Within r2SCAN+SOC, the cesium bismuth bromide Cs₂BiBr₅ in Pnma, #62 is found to have a r2SCAN gap with SOC of 2.51 eV. Within r2SCAN+U, the cesium potassium plutonium fluoride CsKPuF₆ in P-31c, #163 is found to have an electron occupation of the 5f subshell per plutonium atom of 4.6, a VBM-referenced center of mass of the occupied Pu 5f partial DOS of -1.15 eV, an electron occupation of the 2p subshell per fluorine atom of 5.6 and a VBM-referenced center of mass of the occupied F 2p partial DOS of -2.95 eV.